Calculated properties

rhombohedral Ta2VC2 (R-3m, #166) by r2SCAN → colour CIELAB (L*) 77, colour CIELAB (a*) -3, colour CIELAB (b*) -2, colour CIELAB (C*) 3
tetragonal Hf3Al2 (P4_2/mnm, #136) by r2SCAN → colour CIELAB (L*) 73, colour CIELAB (a*) 3, colour CIELAB (b*) 6, colour CIELAB (C*) 6
PdZn5 (Pmmn) by r2SCAN → colour CIELAB (L*) 88, colour CIELAB (a*) 0.00, colour CIELAB (b*) 4, colour CIELAB (C*) 4
tetragonal CaCu4Si3 (P4/mmm, #123) by r2SCAN → colour CIELAB (L*) 78, colour CIELAB (a*) 3, colour CIELAB (b*) 38, colour CIELAB (C*) 38
CaLaZn3 (Cmcm) by r2SCAN → colour CIELAB (L*) 84, colour CIELAB (a*) 1, colour CIELAB (b*) 5, colour CIELAB (C*) 5
tetragonal Sr2ScPt4Al3 (P-4m2, #115) by r2SCAN → colour CIELAB (L*) 78, colour CIELAB (a*) 6, colour CIELAB (b*) 7, colour CIELAB (C*) 9
tetragonal MgNiIn4 (I4/mcm, #140) by r2SCAN → colour CIELAB (L*) 88, colour CIELAB (a*) 0.00, colour CIELAB (b*) -1, colour CIELAB (C*) 1
Y5SiTe5 (C2/m) by r2SCAN+rVV10 → colour CIELAB (L*) 61, colour CIELAB (a*) 0.00, colour CIELAB (b*) -6, colour CIELAB (C*) 6